DFT results

| Compound | Symmetry | Method | Remark | Result |
|---|---|---|---|---|
| NbZr2SiC4 | P3m1 | r2SCAN+D3(BJ) | - | density of states within about 0.2 eV of the Fermi level 0.373 states/eV per atom |
| Rb2MgO2 | Ibam | SevenNet-0 (machine-learned potential) | without LO-TO splitting | highest zone-center phonon 505 cm-1 |